compound; symmetry; case; functional; result
AlInO3; R3c; -1.5% uniaxial strain along [11-20]; HSE06@PBE; calculated smallest direct gap 4.301 eV
MnLi₂F₆; P4₂/mnm; -; DFT-PBEsol; "density 3.310 g/cm³; mean distance to the nearest neighbour 1.857 Å; lattice constant a 4.570 Å; lattice constant c 8.781 Å; mean distance from the Mn site to its 6 nearest neighbours 1.816 Å"
WSe₂; -; sheet; DFT-PBEsol; calculated band gap 1.56 eV
CuSn4; I4/mmm; -; PET-OMat-S (machine-learned potential); energy of formation 0.08 eV per atom